crystal & case & theory & remark & result \\
\hline
a-InZnO (In:Zn = 1:1) & Zn atom (bonded to 4 O at 1.92 to 2.05 Å) (the lower in coupling of 2 such), undefected host, quenched structure no. 2 & r2SCAN & such values missed their lab check; a learned potential made the glass & ⁶⁷Zn quadrupole coupling C_Q (eQV_zz/h) -21.9 MHz; electric-field-gradient (EFG) asymmetry η 0.22 \\
a-InZnO (In:Zn = 1:2) & Zn atom (bonded to 4 O; 3.66 Å from the defect) at an O vacancy holding one H (charge +1; as H on metal; the missing O was bonded to 1 In and 2 Zn; nearest metals Zn at 1.9 Å, In at 2.0 Å, Zn at 2.0 Å, In at 3.2 Å and Zn at 3.3 Å) & HSE06 on r²SCAN geometries & such values missed their lab check; a learned potential made the glass & ⁶⁷Zn quadrupole coupling C_Q (eQV_zz/h) 31.2 MHz \\
amorphous InGaZnO4 of low density (5.53 g/cm³) & Zn atom (bonded to 4 O at 1.90 to 2.16 Å), defect-free, quenched sample 7 & HSE06 on r²SCAN geometries & such values missed their lab check; a learned potential made the glass & ⁶⁷Zn quadrupole coupling C_Q (eQV_zz/h) 32.1 MHz \\
a-GaZnO (Ga:Zn = 1:5) & Zn atom (bonded to 3 O at 1.83 to 2.06 Å), undefected host, quenched structure no. 1 & LAK on r²SCAN geometries & such values missed their lab check; a learned potential made the glass; the sign means little, as η is near 1 & ⁶⁷Zn quadrupole coupling C_Q (eQV_zz/h) 45.5 MHz \\